tetragonal HfMnIr2 [No. 123] by DFT (r2SCAN) -> formation energy -0.84 eV/atom
orthorhombic Sc2CuB6 [No. 55] by DFT (r2SCAN) -> formation energy -0.60 eV/atom